{"formula": "ThAl4C4", "sg": "P-3m1", "case": "neutral aluminum monovacancy", "xc": "DFT-r2SCAN", "total magnetic moment change ΔM upon vacancy formation [Bohr magnetons]": 0.00}
{"formula": "Sc5SbSe5", "sg": "C2/m", "xc": "DFT-r2SCAN", "magnetic moment per atom [Bohr magnetons per atom]": 0.0}
{"formula": "ReTeSe", "sg": "F-43m", "xc": "r2SCAN+rVV10", "magnetic moment per atom [Bohr magnetons per atom]": 0.0}
{"formula": "Ta2Co3Ga", "sg": "P63/mmc", "case": "(11-20) surface", "xc": "DFT-r2SCAN", "surface energy σ [J/m^2]": 2.6}